crystal, symmetry, system, functional, result
SnInSb2, "Cmmm, no. 65", -, DFT-LDA, mean atomic volume 28 Å^3/atom
Ga2Mg6CaSr3, "R3m, no. 160", -, SCAN, N(E) within ~0.4 eV of EF 0.636 states/eV per atom
CoGa2, P4/mmm, -1% biaxial strain in the (110) plane, rev-vdW-DF2, mean atomic volume 15 Å^3/atom
TaPt, Pmma, +1% uniaxial strain along [001], HSE06 hybrid DFT, wavenumber of the lowest-lying optical phonon at the Brillouin zone centre (negative if imaginary) 48.83 cm⁻¹
ordered Sn0.0625Ge0.75Si0.1875, "P3m1, no. 156", -, PET-MAD-S 1.6 (machine-learned potential), bulk modulus B 65 GPa
Rh2YCa, "Cmmm, no. 65", -, BEEF-vdW, N(E) within ~0.4 eV of EF 0.432 states/eV per atom
SnLu2MgO6, "R-3, no. 148", -, GGA-PBEsol, electron effective mass m* 0.36 m0
Ta2MoN3, P-62c, -, GGA-PBEsol, N(E) within ~0.4 eV of EF 0.394 states/eV per atom; polycrystalline shear modulus in the Voigt-Reuss-Hill approximation 140.9 GPa; Young's modulus E in the Hill approximation 368.8 GPa; elastic stiffness constant C11 475.2 GPa; elastic stiffness constant C12 263.2 GPa; elastic stiffness constant C13 200.9 GPa